r2SCAN run on VCo3Pd2 (space group P-62m, #189) finished: bulk modulus = 183 GPa
r2SCAN run on K2CuFe2(SH)S3 (space group Aem2) finished: bulk modulus = 31 GPa